the gas-phase reaction HN(CH3)2 + cyclo[OSiH2OSiH2] → CH3N(CH3)SiH2OSiH2OH, second reactant: a molecular model of a siloxane ring of two Si; surface modeled: silica; CCSD(T)//ωB97X-D3(BJ) (remark: not checked against measurements); enthalpy barrier at 298 K with respect to the free reactants on the singlet potential energy surface 3.7 kJ mol⁻¹
the gas-phase oxidative addition RhCp + NH3 → RhH(NH2)Cp; PBE0-D3(BJ)//ωB97X-D3(BJ) (remark: the same calculation in ωB97M-V missed its lab check on activation energies); enthalpy barrier at 298 K with respect to the free reactants on the singlet potential energy surface 17.7 kJ mol⁻¹
formation of IrH2Cl(CO)3 from IrH(CO)3 and HCl by gas-phase oxidative addition; PW6B95-D3(BJ)//ωB97X-D3(BJ) (remark: the same calculation in ωB97M-V missed its lab check on activation energies); enthalpy barrier at 298 K with respect to the free reactants on the singlet potential energy surface 44.3 kJ mol⁻¹
gas-phase silyl group transfer between WOCl4 and SiH2Cl2 producing WO(SiHCl2)Cl3 and HCl; ωB97M-V//ωB97X-D3(BJ) (ωB97X-V for some structures) (remark: not checked against measurements); enthalpy barrier at 298 K with respect to the free reactants on the singlet potential energy surface 145.9 kJ mol⁻¹